DFT results

formula, symmetry, system, method, remark, ¹¹⁵In nuclear quadrupole coupling constant [MHz]
bixbyite In2O3, Ia-3, "Ru on In's site, charge +1, spin 1, on the In site with 6 O at a mean 2.18 Å, about Ci symmetry, nucleus: In with 6 O at 2.12 to 2.29 Å, 3.34 Å from the atom with the most spin, mean of 2 alike", PBEsol on HSE06 geometries, "the sign means little, as η is near 1", -128